| crystal | symmetry | system | method | remark | result |
|---|---|---|---|---|---|
| bare Ru(0001) | - | isopropoxodimethylaluminium adsorbed on a full inhibitor layer of (dimethylamino)trimethylsilane (bound by SiMe3(NMe2) → SiC5H14N* + ½ H2; 1.9 per nm²), less one molecule per cell,, 1.57 nm² cell | optB88-vdW//r2SCAN+rVV10 | not checked against measurements | molecular ΔE_ads (negative for binding) -2.06 eV |
| polar orthorhombic (Pca21) HfO2 with Mn on 3.12% of the cation sites and compensating vacancies on 1.56% of the O sites | - | stress-free, one quasi-random Hf31MnO63 cell, uniform polarization reversal with oxygen crossing the cation planes, through Pbcm | r2SCAN meta-GGA | not checked against measurements | energy barrier for polarization reversal 173.1 meV per formula unit; end-point energy difference of the switching path (final minus initial) at fixed dopant arrangement 0.0 meV per formula unit; ferroelectric polarization Ps along c, half of the total reversal 2P_s 67.7 μC/cm2 |
| α-Al2O3 | R-3c | Zr on Al's site next to interstitial H, charge -1, C3 symmetry, local vibrational mode: the 2nd highest of 2, 2-fold degenerate | HSE06 at r2SCAN's lattice | - | harmonic frequency 1194 1/cm |
| ZnO (space group P63mc) doped with 2.6×10²¹ cm⁻³ Ti (6.25% of the Zn sublattice) | - | periodic array of neutral dopants, at the undoped r2SCAN lattice, no spin-orbit coupling | TASK on r2SCAN geometries | not checked against measurements; dopant states pin the Fermi level, so the carrier count is an estimate | mean energy of the second-lowest majority-spin Ti d level in the conduction band (above the valence band edge) 5.20 eV; bottom of the second-lowest majority-spin Ti d level in the conduction band (above the valence band edge) 4.67 eV; top of the second-lowest majority-spin Ti d level in the conduction band (above the valence band edge) 5.89 eV; filling of the second-lowest majority-spin Ti d level in the conduction band 0.0 %; share on Ti of the second-lowest majority-spin Ti d level in the conduction band 65 % |